First-principles data

Compound	Space group	System	Functional	Remark	Result
tetragonal Sc$_{2}$AgAsSe$_{2}$	I$\bar{4}$m2	-	DFT (r2SCAN)	doubtful	lowest zone-centre optic mode frequency (negative when imaginary) 28.67 1/cm
Be2Zn2TeSe3	Pm	+2% biaxial strain in the (100) plane	DFT (r2SCAN)	-	lowest zone-centre optic mode frequency (negative when imaginary) 56.46 1/cm; mean clamped-ion dielectric constant 6.315; long-wavelength index of refraction (isotropic average) 2.513
B7NP6	I-4m2	-1.2% uniaxial strain along [001]	DFT (r2SCAN)	-	lowest zone-centre optic mode frequency (negative when imaginary) -112.6 1/cm
orthorhombic ordered Ba$_{0.5}$Sr$_{0.5}$Si$_{2}$	Immm	-	PET-OMat-S (machine-learned potential)	-	lowest zone-centre optic mode frequency (negative when imaginary) -44.77 1/cm
orthorhombic Y$_{4}$OS$_{3}$	Cmmm	-	MACE-MPA-0 (machine-learned potential)	-	lowest zone-centre optic mode frequency (negative when imaginary) 83.31 1/cm
tetragonal Ir$_{2}$RuW	I$\bar{4}$m2	-	hybrid DFT (HSE06)	-	lowest zone-centre optic mode frequency (negative when imaginary) 100.3 1/cm
MgSnPAs	I212121	-	DFT (r2SCAN)	-	lowest zone-centre optic mode frequency (negative when imaginary) 79.15 1/cm; mean clamped-ion dielectric constant 8.886; long-wavelength index of refraction (isotropic average) 2.981
trigonal PtHf$_{3}$Se$_{8}$	P$\bar{3}$m1	under biaxial strain of +0.8% in the (0001) plane	r²SCAN+D3(BJ)	-	lowest zone-centre optic mode frequency (negative when imaginary) 15.20 1/cm